DFT results

According to r²SCAN, an O vacancy with added 2 F near the interface of HfO2/SiO2 on Si(001) (located 0.1 Å into the amorphous SiO<sub>2</sub> film from interface 1, the upper (001) silicon surface) (remark: one site in one model; shallow levels aren't counted) has a charge state of lowest formation energy over the whole Si band gap of 0.00 e.

According to r²SCAN, an O dangling bond (backed by one Si) with Cl in place of the O near the interface of SiO2 on Si(110) (5.8 Å into the a-SiO<sub>2</sub> from interface 1) (remark: one site in one model; shallow levels aren't counted) has a charge state of lowest formation energy over the whole Si band gap of 0.00 e.